SrCaNF (space group R3m) / PBEsol (remark: without LO-TO splitting) / highest-frequency Γ mode without LO–TO splitting 452 cm⁻¹
Fe$_5$PtPd$_3$Ni (space group #99) / PBEsol (remark: without LO-TO splitting) / highest-frequency Γ mode without LO–TO splitting 274 cm⁻¹
Ir$_2$PdSi$_2$ (space group #127) / SevenNet-0 (machine-learned potential) (remark: without LO-TO splitting) / highest-frequency Γ mode without LO–TO splitting 406 cm⁻¹
FeCo4Al5 (space group P4/mmm) / EAM (force field) (remark: without LO-TO splitting) / highest-frequency Γ mode without LO–TO splitting 303 cm⁻¹